Al(CH3CH(CH2)CH3)(CH3CH(CH3)O) adsorbed on Al-terminated γ-TiAl(110) by rev-vdW-DF2 → closest Al(ads)–Ti(surf) contact 2.69 Å, d_min(Al_ads-Al_surf) 2.79 Å, closest O(ads)–Al(surf) contact 1.89 Å, d(Al–C) in the adsorbate 2.00 Å, largest C-C bond length inside the adsorbate 1.54 Å, d(Al–O) in the adsorbate 1.88 Å
a-SiO₂ (4.1 Si-CH₃/nm²), C atom (in C4H8O; bonded to H, O and C, and to C of the surface) of reacted butanal (turned into C5H11O (with CH3 from the slab, on Si)), coverage = 0.69/nm2 by PBEsol ΔSCF on r²SCAN+rVV10 geometries (remark: not checked against measurements; one small patch, and a learned potential made the glass; other products may be lower) → core-level C 1s binding-energy shift (relative to C bonded to H, O and C in gaseous butanal) -2.57 eV
amorphous In-Ga mixed oxide with a molar In-to-Ga ratio of 3:1, O atom (bonded to 3 In; 2.66 Å from the defect) at an O vacancy (charge 0; the missing O was bonded to 2 In and 1 Ga; nearest metals Ga at 1.6 Å, In at 2.0 Å, In at 2.6 Å, In at 2.9 Å and In at 3.7 Å) by HSE06 on r²SCAN geometries (remark: such values missed their lab check; a learned potential made the glass) → ¹⁷O QCC (C_Q) 3.88 MHz
second intermediate in the aqueous cleavage of the B-N bond of B(OH)2-NHSiH3 (a cluster model of SiBN) by water, 3 further explicit waters, in pure water, associative path; at this point: adduct by ωB97M-V/SMD//B3LYP-D4 → Wiberg bond index (WBI) for the B-N bond to the departing group 0.58, q_IAO(central B) 0.87 e, leaving-nitrogen IAO charge -0.86 e
one Ti atom on free-standing monolayer h-BN with a single B vacancy, at 6% biaxial tension by r²SCAN+rVV10 (remark: this method missed its lab check) → binding energy at the global-minimum site with respect to the free atom, positive if bound 12.01 eV, saddle-point energy for permeation relative to the free atom -11.78 eV, lowest-energy-site energy with respect to bulk titanium -7.13 eV, ΔE_TS for passing through the sheet (ref. bulk Ti) -6.91 eV
TaFeP (Pnma), r2SCAN structure, axes b < a < c by HSE06 + Boltzmann transport with a constant mean free path (remark: the same calculation in r2SCAN missed its lab check) → ordinary R_H (B ∥ a, B → 0, 295 K) -6.90 ×10⁻¹⁰ m³/C, ordinary Hall coefficient for B ∥ b and ω_cτ ≪ 1 at 295 K (R_H < 0 for electrons) 8.61 ×10⁻¹⁰ m³/C, ordinary Hall resistivity per unit field ρ_H/B at 295 K for weak B along c (negative for electron-like conduction) -7.09 ×10⁻¹⁰ m³/C, directional mean of the ordinary Hall coefficient for ω_cτ ≪ 1 at 295 K (R_H < 0 for electrons) -1.79 ×10⁻¹⁰ m³/C
bare Ru(0001) surface, methoxo(methyl)bis(methylcyclopentadienyl)hafnium adsorbed on a full inhibitor layer of butanethiol (bound by BuSH → C4H9S* + ½ H2; 5.7 per nm²), less one molecule per cell,, 1.57 nm² of surface per supercell by transition-state theory on rev-vdW-DF2//r²SCAN+rVV10 (remark: not checked against measurements; with estimated vibrations) → log10 of the molecular desorption rate constant in s⁻¹ at 150 °C 12.0
amorphous InGaZnO4 of low density (5.24 g/cm³), Ga atom (bonded to 4 O; 3.48 Å from the defect) at an O vacancy (charge +2; the missing O was bonded to 1 In, 1 Ga and 1 Zn; nearest metals In at 2.2 Å, Zn at 2.7 Å, Ga at 2.8 Å, Zn at 3.0 Å and Zn at 3.2 Å) by LAK on r²SCAN geometries (remark: such values missed their lab check; a learned potential made the glass) → C_Q(⁷¹Ga) 16.9 MHz
missing O atom near the interface of amorphous HfO₂ with amorphous SiO₂, 0.3 Å into the amorphous HfO2 from interface 1, total charge 0, reaction: the O vacancy + H2 → 2 H on its cations by r²SCAN+rVV10 + transition-state theory with a kT/h prefactor (remark: one path at one site in one model; the H2 is bound to the site; not checked against measurements) → log10 k_r (s⁻¹, ZPE-corrected, T = 125 °C) -3.5, log10 k_r (s⁻¹, ZPE-corrected, T = 400 °C) 3.4
Si2N2O (Cmc21), vacancy of N, charge 0, spin 1/2, about C1 symmetry, nucleus: Si with 1 O at 1.63 Å and 2 N at 1.72 to 1.75 Å, 3.22 Å from the atom with the most spin by HSE06 (remark: a lower, rearranged state exists; the state is in doubt; the isotropic part lacks core polarization) → ²⁹Si Fermi contact term -350 MHz, ²⁹Si dipolar hyperfine coupling T (A∥ = a_iso + 2T) -20.7 MHz
amorphous In-Ga oxide (In:Ga = 1:1), In atom (bonded to 6 O; 2.70 Å from the defect) at interstitial H (charge +1; as a hydroxyl; nearest metals In at 2.7 Å, In at 2.7 Å, In at 2.9 Å, Ga at 2.9 Å and In at 3.0 Å) by HSE06 on r²SCAN geometries (remark: such values missed their lab check, which had only other elements; a learned potential made the glass) → ¹¹⁵In NMR quadrupolar coupling parameter C_Q 106 MHz
a single Cu adatom on one layer of pseudomorphic Ti on Ta(110) by transition-state theory on RPBE with PBEsol's prefactor (remark: not checked against measurements; the added element's arrangement is assumed) → per-path rate constant for hopping in the lowest-barrier direction at 25 °C 3.3e+08 s⁻¹, per-path rate constant for hopping in the lowest-barrier direction at 100 °C 1.8e+09 s⁻¹, per-path rate constant for hopping in the lowest-barrier direction at 250 °C 1.3e+10 s⁻¹, per-path rate constant for hopping in the lowest-barrier direction at 400 °C 3.8e+10 s⁻¹